According to r2SCAN, rhombohedral TlLaNa2I6 (R3, rhombohedral) (at 3 GPa) has a min. optical phonon freq. at Γ (imag. as negative) of 25.85 cm-1, a one-third of the trace of the high-frequency dielectric tensor of 4.257, a static refractive index n(0) averaged over directions of 2.063 and a birefringence (n_e − n_o) of -0.019.
According to HSE06, Li2SiS3 (Cmc21) has a calculated E_gap of 4.14 eV.
At the r2SCAN level, stannite-type ZnCu2GeTe4 shows a volume per atom of 27.2 Å3/atom.
At the r2SCAN level, rhombohedral Al3Ga4PAs6 (R3m, rhombohedral) (-3% uniaxial strain along [0001]) shows a min. optical phonon freq. at Γ (imag. as negative) of 39.16 cm-1.
At the PBEsol level, orthorhombic Pd2W (Immm, orthorhombic) (on the lattice of NbPd2) shows a N(E) within ~0.2 eV of E_F of 0.579 states/eV per atom and an average electron speed at the Fermi level of 4.787 10⁵ m/s.
According to r2SCAN, rhombohedral Hf3Ge3N8 (R-3m, rhombohedral) (+3% biaxial strain in the (11-20) plane) has a min. optical phonon freq. at Γ (imag. as negative) of -30.58 cm-1, a one-third of the trace of the high-frequency dielectric tensor of 7.935 and a static refractive index n(0) averaged over directions of 2.817.
At the r2SCAN level, W6PtAl (Pm-3) shows a N(E) within ~0.2 eV of E_F of 0.389 states/eV per atom.
According to TM, rhombohedral ZrBi2SrO6 (R3, rhombohedral) (at 8 GPa) has a volume per atom of 14.4 Å3/atom.
At the PBEsol level, Cd6HgSe3Te4 (R3m) (remark: without LO-TO splitting) shows a highest Γ-point phonon frequency of 185 cm-1.
At the HSE06+BSE level, orthorhombic CsO2Cl (Cmcm, orthorhombic) shows a binding energy of the lowest zero-momentum exciton of 3.112 eV.
At the HSE06 level, RbIrS2 (P-3m1) (on the lattice of KIrS2) shows a calculated lowest direct bandgap of 2.617 eV.
According to AM05, tetragonal Hf2N2S (I4/mmm, tetragonal) has a m_h* (harmonic average over directions) of 0.658 m₀.